First-principles data

cubic InNbTi6 (Pm-3) by r²SCAN => mean spins with what they induce (Ti) 0.73 μB
triclinic Ti3CrLa3O12 (P1) by r2SCAN+U => mean spins with what they induce (Cr) 3 μB
trigonal IrAlBiO6 (P-31c) by r²SCAN => mean spins with what they induce (Ir) 2.59 μB
rhombohedral MnRb4Br6 (R-3c) by r2SCAN+U+rVV10 => mean spins with what they induce (Mn) 5 μB
KCoO2 (I-42d) by r²SCAN => mean spins with what they induce (Co) 3.44 μB
Na2MoReO6 (P21/c) by r²SCAN => mean spins with what they induce (Mo) 1.31 μB
monoclinic WGaSr2O6 (P21/c) by r2SCAN+U => mean spins with what they induce (W) 1 μB
CsFeMo2O8 (P-3m1) by r2SCAN+U => mean spins with what they induce (Fe) 5 μB
tetragonal Mn2Cd3Te5 (I-4m2) by r²SCAN => mean spins with what they induce (Mn) 4.89 μB
orthorhombic TiF3 (Cmmm) by r2SCAN+U => mean spins with what they induce (Ti) 1 μB
NaSr3FeO6 (R-3c) by r2SCAN+U => mean spins with what they induce (Fe) 3 μB
orthorhombic PdCuSr2O5 (Cmc21) by r²SCAN => mean spins with what they induce (Cu) 0.84 μB
tetragonal Mn2Rb3Cl7 (I4/mmm) by r2SCAN+U+rVV10 => mean spins with what they induce (Mn) 5 μB
orthorhombic FeZrP (Pnma) by r²SCAN => mean spins with what they induce (Fe) 2.07 μB
CrPSe4 (P-1) by r2SCAN+rVV10 => mean spins with what they induce (Cr) 3 μB
CaVF6 (P-1) by r2SCAN+U => mean spins with what they induce (V) 1 μB
EuPS3 (P21/c) by r2SCAN+U => mean spins with what they induce (Eu) 6.98 μB
LiCo2P3O10 (P21/m) by r2SCAN+U => mean spins with what they induce (Co) 3 μB
trigonal FeAcTeO6 (P-31c) by r2SCAN+U => mean spins with what they induce (Fe) 5 μB
monoclinic C3H9Cl2CuNO2 (P21/c) by r2SCAN+rVV10 => mean spins with what they induce (Cu) 1 μB
rhombohedral V2Ni2BaO8 (R-3) by r2SCAN+U => mean spins with what they induce (Ni) 2 μB
triclinic Fe2CoTlCl8 (P-1) by r²SCAN => mean spins with what they induce (Co) 2.86 μB, mean spins with what they induce (Fe) 4.42 μB
cubic Ir2TiY (Fm-3m) by r²SCAN => mean spins with what they induce (Ir) 0.33 μB
monoclinic MoGa2ScO6 (C2/c) by r2SCAN+U => mean spins with what they induce (Mo) 3 μB